First-principles data

Formula & System & Method & Remark & Isotropic ²⁹Si hyperfine coupling a [MHz] & Axial ²⁹Si hyperfine coupling b (A∥ = a + 2b) [MHz] \\
\hline
Si-I & Co$_{i}$ defect, charge 0, spin 1/2, about D3d symmetry, nucleus: Si with 4 Si at 2.35 to 2.36 Å, 7.05 Å from the atom with the most spin, mean of 12 alike & r2SCAN on HSE06 geometries & not HSE06's ground state; the isotropic part lacks core polarization & 1.19 & -0.15 \\
4H-SiC & As$_{Si}$–Mg$_{Si}$ complex, 4H polytype, charge +1, spin 1, on the hexagonal site of Si and the quasi-cubic site of Si, about Cs symmetry, nucleus: Si with 4 C at 1.85 to 1.89 Å, 3.77 Å from the atom with the most spin, mean of 2 alike & r2SCAN on HSE06 geometries & the isotropic part lacks core polarization & 12.1 & -1.05 \\